With r²SCAN-D4//rev-vdW-DF2, we obtain for solid Mg2(C9H20NSi)4 (C9H20NSi has SMILES C[Si](C)(C)[N-]C1CCCCC1) (molecular crystal, space group P-1, 1 formula unit per primitive cell) (remark: the same calculation in rev-vdW-DF2 missed its lab check on differences between like compounds; melting and decomposition are ignored; this method overstates metal-organics' vapor pressures, on average over tenfold; a very soft mode may overstate the entropy and pressure) a log10 of the 25 °C saturation vapor pressure in Pa of -10.8, a log10 of the 225 °C saturation vapor pressure in Pa of 2.0, a log10 of the 275 °C saturation vapor pressure in Pa of 3.7, a log10 of the 325 °C saturation vapor pressure in Pa of 5.2 and a T_sub at a vapor pressure of 1 Torr of 502 K.
With r²SCAN+rVV10//rev-vdW-DF2, we obtain for solid Ga2(tBu)4(CH5N2)2 (CH5N2 has SMILES C[N-]N) (molecular crystal, space group P21/c, 2 formula units per primitive cell, hypothetical packing copied from the Al analogue, an ordered model of a disordered crystal) (remark: the same calculation in rev-vdW-DF2 missed its lab check on differences between like compounds; melting and decomposition are ignored) a log10 of the 25 °C saturation vapor pressure in Pa of -6.2, a log10 of the 125 °C saturation vapor pressure in Pa of -0.4, a log10 of the 175 °C saturation vapor pressure in Pa of 1.6, a log10 of the 225 °C saturation vapor pressure in Pa of 3.1 and a T_sub at a vapor pressure of 1 Torr of 465 K.
Calculations on solid Ga2(C5H9O2)2(C4H9)4 (C5H9O2 has SMILES [O-]CC1CCCO1, C4H9 has SMILES [CH2-]C(C)C) (molecular crystal, space group P-1, 1 formula unit per primitive cell, hypothetical packing copied from the Al analogue) with rev-vdW-DF2 (remark: this method missed its lab check on differences between like compounds; melting and decomposition are ignored; this method overstates metal-organics' vapor pressures, on average over tenfold; this functional's sublimation energies depend on the pseudopotentials) yield a log10 of the 25 °C saturation vapor pressure in Pa of -8.2, a log10 of the 150 °C saturation vapor pressure in Pa of 0.1, a log10 of the 200 °C saturation vapor pressure in Pa of 2.3, a log10 of the 250 °C saturation vapor pressure in Pa of 4.0 and a T_sub at a vapor pressure of 1 Torr of 470 K.
With rev-vdW-DF2, we obtain for solid C4ClF10Sb (SMILES FC(F)(F)[C](F)(F)[Sb]([Cl])[C](F)(F)C(F)(F)F) (molecular crystal, space group P21/c, 4 formula units per primitive cell) (remark: this method missed its lab check on differences between like compounds; melting and decomposition are ignored; the crystal's bond lengths may be wrong, to judge by measurements; this functional's sublimation energies depend on the pseudopotentials) a log10 of the -50 °C saturation vapor pressure in Pa of -0.6, a log10 of the 0 °C saturation vapor pressure in Pa of 2.6, a log10 of the 25 °C saturation vapor pressure in Pa of 3.8, a log10 of the 50 °C saturation vapor pressure in Pa of 4.8 and a T_sub at a vapor pressure of 1 Torr of 265 K.